Formula & Symmetry & Case & Method & Remark & Mean electron mass [electron masses] \\
\hline
Ga$_2$Sb$_2$S$_3$Te$_2$Se & - & two-dimensional structure & GLLB-SC & doubtful & 0.80 \\
Ba$_2$PbHfO$_6$ & P4/mmm & - & DFT (r2SCAN) & - & 0.18 \\
HfZrO$_4$ & Pmmn & biaxially strained by -2% in the (001) plane & vdW-DF-cx & - & 0.98 \\
Li2TiWO6 & P4/m & on the lattice of Li2SnWO6 & DFT (r2SCAN) & - & 0.52 \\
In2GaAlN4 & P3m1 & -0.5% biaxial strain in the (0001) plane & MS2 & - & 0.09 \\
GeSiO4 & P21 & +3% biaxial strain in the (001) plane, other dimensions held & DFT (LDA) & - & 0.55 \\
SnSe & - & sheet & GLLB-SC & - & 0.10 \\
LuYAl2O6 & P4/mmm & at 4.5 GPa & LAK & - & 0.48 \\
LaYAl$_2$O$_6$ & I$\bar{4}$2m & pressurized to 3 GPa & DFT (PBEsol) & - & 0.62 \\
MgBi$_2$TiO$_6$ & R$\bar{3}$ & - & DFT (LDA) & doubtful & 0.48 \\
BeS$_2$ & Cccm & +4.5% biaxial strain parallel to (001), zero out-of-plane strain & SCAN & - & 0.31 \\
Pb$_2$BiTaO$_6$ & Amm2 & +3.38% [001]/[100] shear strain & DFT (r2SCAN) & - & 0.59 \\